At the PBE0-D3(BJ)/SMD//B3LYP-D4 level, OH⁻-induced rupture of the Si–H bond of SiF3-H in aqueous media (microsolvated by 3 extra waters, 1 mol/L etchant, associative route) (remark: this method missed its lab check; the change with temperature is unreliable) shows a log10 of the per-bond transition state theory rate in s⁻¹ at 80 °C in 1 M etchant of -1.1.
At the HSE06 level, a N_{O} center in wurtzite zinc(II) oxide (q = +2, S = 1/2, approximate Cs symmetry) (remark: this charge is never the stable one) shows a total spin population on the N atoms of 0.51 electrons, a total spin population on the O atoms of 0.41 electrons and a total spin population on the Zn atoms of 0.08 electrons.
At the RPBE level, C at the fcc Cu Σ27(115)[1-10] symmetric tilt grain boundary (one impurity atom per 1.00 nm²) (remark: only its sign in r2SCAN was checked against measurements; the fracture surfaces are metastable) shows a free-surface minus interface segregation energy per solute atom (Rice-Wang, negative = embrittling), with the most stable site on either fracture surface of -0.47 eV.
At the r2SCAN + T-matrix and Boltzmann transport level, a Ge_{Mg} center in rock-salt magnesia (+2 charge state, 1 × 10²⁰ defects per cm³, excluding phonon scattering by free carriers) (remark: this method missed its lab check on dopants that give free carriers; the defect's scattering is probably a little low) shows a 200 K lattice thermal conductivity of 62.5 W/(m K), a 400 K lattice thermal conductivity of 32.2 W/(m K) and a 600 K lattice thermal conductivity of 21.2 W/(m K).
According to scalar-relativistic r2SCAN, an isolated pair of neutral Ni and La atoms (lowest electronic state found, positive if the La end is positive) has a μ(R = 0.7 Å) of 1.58 D, a μ(R = 0.8 Å) of 1.29 D, a μ(R = 0.9 Å) of 2.67 D, a μ(R = 1 Å) of 3.72 D, a μ(R = 1.1 Å) of 4.65 D and a μ(R = 1.2 Å) of 5.21 D.
According to rev-vdW-DF2, NH3 on Ir(111) has a ΔE_ZPE upon adsorption of 0.12 eV, a sum of net atomic Bader charges over the adsorbate of 0.22 e, an adsorbate-induced work function change, one adsorbate per 1.03 nm² of -1.02 eV and a maximum harmonic vibrational wavenumber of the adsorbate of 3427 cm-1.
According to LAK on r2SCAN geometries, a Ga atom (bonded to 4 O at 1.83 to 1.88 Å) in amorphous In-Ga-Zn oxide (In:Ga:Zn = 3:1:2) (defect-free, quenched sample 4) (remark: such values missed their lab check; a learned potential made the glass) has a gallium-71 quadrupolar coupling C_Q of 15.3 MHz.
At the r2SCAN+rVV10 level, a free-standing (100) film of 8 cation layers cut from anatase (I41/amd) TiO2 (2×1 cell, with 4 × (O replaced by 2 F) on each face per 72 Å² cell) (remark: the same calculation in HSE06 missed its lab check; the k-mesh can miss a band edge) shows an ionization energy (IE) from the bulk VBM to the mean vacuum level of the two faces of 9.70 eV.
According to RPBE on r2SCAN geometries, Ta-site Te at the energy barrier top for 1/2[1-11] shear on (110) in Ta (tantalum metal) (Im-3m, cubic) (remark: not checked against measurements) has an E_seg at the site nearest the fault plane, negative for binding of -0.332 eV.
According to ωB97M-V/SMD//B3LYP-D4, the aqueous cleavage of the Si-Ge bond of SiH2(GeH3)-GeH3 (a cluster model of SiGe) by OH⁻ with N(CH3)4⁺ (3 further explicit waters, etchant at 1 mol/L, its parts already together, associative path) (remark: this method missed its lab check) has an electronic energy of the pre-reaction complex with respect to the separated reactants of -28.5 kJ mol⁻¹, an electronic energy of the first intermediate (adduct) relative to the separated reactants of -46.6 kJ mol⁻¹, an electronic energy ΔE of intermediate 2 (after bond scission, with a new group bound to the centre) referenced to the free reactants of -53.9 kJ mol⁻¹, an electronic energy of TS3 (H transfer) relative to the separated reactants of -30.9 kJ mol⁻¹ and an electronic energy ΔE of the product complex referenced to the free reactants of -111.7 kJ mol⁻¹.
According to r²SCAN, a Ta_{i} center in monoclinic hafnia (charge state +1) has an average net Bader charge of 2 oxygen atoms at a distance of 2.1 Å from the defect centre of -1.33 e, an average net Bader charge of 3 oxygen atoms at a distance of 2.2 Å from the defect centre of -1.33 e, a q_Bader(O) for one atom 2.3 Å from the defect center of -1.32 e, a q_Bader(O) for one atom 2.4 Å from the defect center of -1.36 e, a q_Bader(Hf) for one atom 2.6 Å from the defect center of 2.35 e and a q_Bader(Hf) for one atom 2.7 Å from the defect center of 2.40 e.
At the r²SCAN level, ZrO2 (Pca2₁) (on a (001) polar-phase template at 0% epitaxial strain, each phase in its own minimum-energy orientation) (remark: not checked against measurements) shows an energy relative to the polar orthorhombic Pca2_1 film of 0.0 meV per formula unit.
According to r2SCAN on r2SCAN+rVV10 geometries, the reaction La-O + NH3 → La-NH2 + H-O of one molecule with one La-O bond in amorphous LaAlO3 (at one 2.79 Å bond picked for a low transition state, with the attacked La bonded to 6 O, and the leaving O to 4 La at angles of 87°, 127° and 130° to the bond) (remark: the same calculation in r2SCAN+rVV10 missed its lab check on reaction energies; a learned potential made the glass; other bonds change too; the search is unsure in glasses with a metal; the attacked bond doesn't fully break) has an energy of reaction from the separated gas molecule and glass, negative when energetically favored of -0.20 eV.
According to r²SCAN, a S_{i} center in W (tungsten) (Im-3m, cubic) (H2S and H2 partial pressures of 1 bar each, compound formation neglected) (remark: not checked against measurements) has a log10 of the equilibrium concentration of dissolved S in atoms per host atom at 100 °C of -87.5, a log10 of the equilibrium concentration of dissolved S in atoms per host atom at 400 °C of -49.6 and a log10 of the equilibrium concentration of dissolved S in atoms per host atom at 800 °C of -32.0.
At the LAK on r2SCAN geometries level, a Zn atom (bonded to 4 O; 4.00 Å from the defect) at an O vacancy holding one H (charge -1; as H on metal; the missing O was bonded to 1 In, 1 Ga and 2 Zn; nearest metals Ga at 1.7 Å, Zn at 2.0 Å, Zn at 2.4 Å, In at 3.1 Å and Ga at 3.2 Å) in amorphous InGaZnO4 (remark: such values missed their lab check; a learned potential made the glass; it may ionize in a larger cell; metals trap two of the electrons, and in HSE06 such forms are almost never as stable as charge +1; the sign means little, as η is near 1) shows a C_Q (e²qQ/h) of ⁶⁷Zn of 19.3 MHz.
According to r²SCAN, tin replacing arsenic at the intrinsic stacking fault on the (111) plane in AlAs (aluminum arsenide) (F-43m, cubic) (charge state -1) has a QTAIM charge of Sn in the site adjacent to the fault plane of -2.12 e, a nearest-neighbour distance of Sn at the site closest to the fault plane of 2.559 Å, a Bader charge of Sn far from the fault of -2.13 e and a distance between Sn and its closest neighboring atom, far from the fault of 2.555 Å.
At the PBE0-D3(BJ) level, the gas-phase reaction W(OtBu)6 + H2O → W(OH)(OtBu)5 + tBuOH shows an absolute value of the TS imaginary frequency of 169 cm-1, a d_TS(O-H), breaking bond of 1.065 Å, a d_TS(W-O), breaking bond of 2.202 Å, a d(O-H) of the forming bond in the transition state of 1.308 Å and a d(W-O) of the forming bond in the transition state of 2.401 Å.
According to r2SCAN+rVV10, the reaction N-H* + MgCp2 → N-Mg(C5H5)* + CpH (first ligand exchange) on NH2- and H-passivated Si(100)-2×1 with one of each per dimer, lined up on opposite sides of the dimer row (lateral cell size 1.18 nm²) (remark: its k-points omit Γ, so the gap may be too wide) has an energy of the slab's lowest unoccupied state relative to the vacuum level after reaction and removal of any gas-phase product of -3.37 eV.
According to r2SCAN+rVV10, polar orthorhombic (Pca21) HfO2 with Al on 12.5% of the cation sites and compensating vacancies on 3.12% of the O sites, with the dopants filling adjacent cation planes in turn, normal to the polar phase's b axis (stress-free, Hf28Al4O62 cell, uniform polarization reversal with the polar and spacer layers swapping roles) (remark: this method missed its lab check; includes an atom's hop to another site; another path to the same state is lower; real films switch at far lower fields) has an intrinsic coercive field for forward switching, from the steepest slope of the energy path of 12.8 MV/cm and a homogeneous-switching coercive field from the path's steepest slope, backward of 11.8 MV/cm.
At the optB88-vdW//rev-vdW-DF2 level, CF4(ads) → CF3(ads) + F(ads) on the Rh(211) surface (remark: the same calculation in rev-vdW-DF2 missed its lab check) shows an activation barrier relative to the adsorbed reactant of 1.53 eV and an E_TS − E(gas-phase reactant) of 1.27 eV.
At the ωB97M-V//ωB97X-D3(BJ) level, the dissociation of RuO2Br2 into RuOBr2 and O in the gas phase (remark: not checked against measurements; unsure, as CCSD(T) disagrees; a ground state's spin is unsure) shows a 0 K bond dissociation energy of 3.52 eV.
According to rev-vdW-DF2//r2SCAN+rVV10, the reaction OH(surface) + 1/2 Cl2(g) → Cl(surface) + 1/2 O2(g) + 1/2 H2(g) on alpha-Al2O3 (0001) bearing 15.3 bridging OH per nm², with 15.3 OH per nm² replaced by Cl (A = 1.37 nm² per surface cell) (remark: not checked against measurements; a rebuilt layer, which a real surface needn't reach) has an avg. reaction energy, zero to current coverage of 2.08 eV.
According to ωB97M-V//ωB97X-D3(BJ), the gas-phase dissociative ionization e⁻ + Zr(NMe2)2(OH) → Zr(NMe2)(OH)⁺ + NMe2 + 2 e⁻ (remark: not checked against measurements) has a thermochemical threshold at 0 K of 9.57 eV.
At the HSE06 level, Ge on Si's site next to interstitial F in α-quartz SiO2 (P3221) (charge 0, spin 1/2, about C1 symmetry, nucleus: Si with 4 O at 1.60 to 1.63 Å, 2.93 Å from the atom with the most spin) (remark: HSE06, which gave the structure, may spread the hole too far; the isotropic part lacks core polarization) shows a Fermi-contact hyperfine coupling a for silicon-29 of 0.87 MHz and an anisotropic part b of the silicon-29 hyperfine interaction (where A∥ = a + 2b) of -0.60 MHz.
According to scalar-relativistic LDA, the isolated neutral Na–Mo diatomic system (lowest-lying state found, measured from the free-atom dissociation limit) (remark: not checked against measurements) has an interaction energy at a separation of 0.5 Å of 929.2 eV, an interaction energy at a separation of 0.6 Å of 510.2 eV, an interaction energy at a separation of 0.7 Å of 296.2 eV, an interaction energy at a separation of 0.8 Å of 184.6 eV, an interaction energy at a separation of 0.9 Å of 121.5 eV and an interaction energy at a separation of 1 Å of 81.72 eV.
According to optB88-vdW//rev-vdW-DF2, CH2C(O)CHC(C)O on Ru(10-11) (remark: the same calculation in rev-vdW-DF2 missed its lab check) has a formation energy referenced to gas-phase CH4, H2O and H2 of 4.40 eV.
At the LC-ωPBE-D3(BJ)/SMD//B3LYP-D4 level, the TaO(OH)2-NHTaO(OH)2 + H3PO4 reaction in water (Ta–N cleavage, cluster model of an oxidized Ta nitride surface) (pathway with the entering group first bound to the metal, at 1 M etchant with 3 more explicit waters) (remark: this method missed its lab check; includes the metal's uptake of water; the metal may hold too few waters; forms with a further bridge, which can be much lower, were left out) shows a G(reactant complex) − G(separated reactants) at 25 °C of -103.1 kJ mol⁻¹, a first transition-state free energy referenced to the reactants at infinite separation (tantalum–oxygen bond formation, 25 °C) of -85.4 kJ mol⁻¹, a Gibbs free energy change from the separated reactants to the bond-intact intermediate bearing a new non-water ligand on the metal center at 25 °C of -137.9 kJ mol⁻¹, a Gibbs free energy of TS2 (Ta–N bond cleavage) relative to the separated reactants at 25 °C of -92.1 kJ mol⁻¹ and a free energy of the product complex with respect to the isolated reactants at 25 °C of -178.4 kJ mol⁻¹.
At the rev-vdW-DF2//r2SCAN+rVV10 level, the ligand transfer F* + AlCl(CH3)2 → CH3* + AlFCl(CH3), which hands CH3 to a top Al atom (originally bonded to 4 F and 2 O) on amorphous form of AlOF (A = 1.39 nm² per surface cell) (remark: not checked against measurements; one site of one small amorphous model; other bonds change too; the starting site has a lower form) shows an adsorption energy before reaction (negative if bound) of -1.66 eV.
According to r2SCAN-D4//ωB97X-D3(BJ), gaseous CoCl2(PMe3) (name: dichloro(trimethylphosphine)cobalt) (remark: the doublet is spin-contaminated, so the true gap may differ much) has a doublet-state electronic energy with respect to the quartet state of 0.11 eV.
At the RPBE on r2SCAN geometries level, Co dissolved in TiB2 (titanium diboride) (P6/mmm, hexagonal) (chemical-potential range limited by precipitation of the pure elements or by vacancies forming spontaneously, without other compounds as competing phases) (remark: not checked against measurements; may not be converged with the cell's size; this route is in doubt) shows a Ti-rich equilibrium activation enthalpy of interstitial diffusion, with its most stable site as the zero of energy of 5.00 eV and a B-rich equilibrium activation enthalpy of interstitial diffusion, with its most stable site as the zero of energy of 6.09 eV.
According to r²SCAN, an O atom (bonded to 2 In and 2 Zn; 3.18 Å from the defect) at an O vacancy holding one H (charge -1; as H on metal; the missing O was bonded to 2 In and 2 Ga; nearest metals In at 1.5 Å, Zn at 1.7 Å, In at 2.3 Å, Ga at 2.8 Å and Ga at 3.7 Å) in non-crystalline In–Ga–Zn oxide with [In]:[Ga]:[Zn] = 4:2:3 (remark: such values missed their lab check; a learned potential made the glass; metals trap two of the electrons, and in HSE06 such forms are almost never as stable as charge +1) has a C_Q (e²qQ/h) of ¹⁷O of 1.15 MHz and an electric-field-gradient (EFG) asymmetry η of 0.45.
At the ωB97M-V//PBE0-D3(BJ) level, the gas-phase reaction Ir(C5Me5)(CO)2 → Ir(CO)2 + C5Me5 (remark: not checked against measurements; spin-orbit coupling is treated only roughly) shows an enthalpy of bond dissociation at 298 K of 380.2 kJ mol⁻¹, a Δ_rG (298 K, 1 bar) of 318 kJ mol⁻¹, a Δ_rG (500 K, 1 bar) of 277 kJ mol⁻¹ and a Δ_rG (700 K, 1 bar) of 237 kJ mol⁻¹.